1. In2GaAlO6 (P-6m2): GW (G0W0@PBE) calculated lowest direct band-gap energy E_dir 3.358 eV
2. LaLuO3 (P-3m1), at 1.5 GPa: PBE0@PBE calculated lowest direct band-gap energy E_dir 6.257 eV; vs experimental value: LaLuO3 (perovskite, Pnma) at ambient pressure: optical gap = 5.6 eV